DFT results

formula; symmetry; method; lowest optical phonon at the zone centre (negative if imaginary) [cm⁻¹]
TaIr; P4/mmm; PET-OMat-S (machine-learned potential); 117.9